According to SevenNet-0 (machine-learned potential), a sheet of MoTe₄Br (-1% uniaxial strain in its plane, at right angles to a shortest lattice vector) has a lowest optical phonon at the zone centre (negative if imaginary) of 20.90 cm⁻¹.

At the PET-OMAD-S (machine-learned potential) level, Ag₃Ir₃Mo₂W₄ in Pm shows a lowest optical phonon at the zone centre (negative if imaginary) of 79.10 cm⁻¹.

At the DFT-LDA level, cubic Ag2O in Pn-3m (+0.8% biaxial strain in the (001) plane) shows a lowest optical phonon at the zone centre (negative if imaginary) of 29.80 cm⁻¹.

According to PET-OMAD-S (machine-learned potential), Cu₃CdS₂Se₂ in P3m1 has a lowest optical phonon at the zone centre (negative if imaginary) of 30.13 cm⁻¹.

According to SevenNet-l3i5+D3(BJ) (machine-learned potential), K₄SbTaO₆ in P3 (-1.5% uniaxial strain along [0001]) has a lowest optical phonon at the zone centre (negative if imaginary) of 69.15 cm⁻¹.

According to GFN1-xTB (tight binding), ordered AlP₀.₅As₀.₅ in R3̄m has a lowest optical phonon at the zone centre (negative if imaginary) of 156.8 cm⁻¹.

At the GFN1-xTB (tight binding) level, ordered Si₀.₅Ge₀.₅ in R3̄m (-1% biaxial strain in the (0001) plane) shows a lowest optical phonon at the zone centre (negative if imaginary) of 68.60 cm⁻¹.

At the GGA-PBEsol level, C15 Ni₂Hf in Fd3̄m shows a lowest optical phonon at the zone centre (negative if imaginary) of 88.07 cm⁻¹.